First-principles data

formula	method	remark	upper-terrace diffusion barrier (hopping) [eV]	activation energy for adatom hopping along the foot of the step [eV]	step-descent barrier by hopping, from the upper step edge [eV]	ESB for a descending hop (descent transition state relative to terrace transition state) [eV]	activation energy for step descent via the exchange mechanism, starting at the upper edge [eV]	Ehrlich–Schwoebel barrier for exchange (step-descent saddle energy minus terrace saddle energy) [eV]
Ag/Nb(110), single adatom at a close-packed step	DFT-PBEsol	the same calculation in r2SCAN+rVV10 missed its lab check on barriers	0.270	0.279	0.531	0.393	1.028	0.890
a single Co adatom at an A step (with a square microfacet) of Ir(111)	RPBE	the same calculation in r2SCAN+rVV10 missed its lab check on barriers	0.207	0.837	0.312	-0.015	0.834	0.507